According to PBEsol, Zr₂CN in No. 166 has an electronic density of states near the Fermi level (within about 0.2 eV) of 0.251 states/eV per atom and an average vF of 8.165 10⁵ m/s.
According to PW91, TiPdSi₂ (010) in No. 11 (5.3 Å film) has an electronic density of states near the Fermi level (within about 0.2 eV) of 0.688 states/eV per atom.
At the LDA level, tetragonal LaC2 in I4/mmm shows an electronic density of states near the Fermi level (within about 0.2 eV) of 0.302 states/eV per atom and an average vF of 8.468 10⁵ m/s.
According to PBE, B2 HfRu has an electronic density of states near the Fermi level (within about 0.2 eV) of 0.235 states/eV per atom and an average vF of 7.099 10⁵ m/s.